Within r²SCAN, a Sn-on-Al substitution (SnAl) (site 4 of 5) in InAl5P3As3 (#156) (doped with 6.67% tin) is found to have a lattice constant a of 3.722 Å, a lattice constant c of 18.20 Å, a mean distance from the doped site to its 8 nearest neighbours of 2.759 Å and a change in volume per atom of 2.015 %.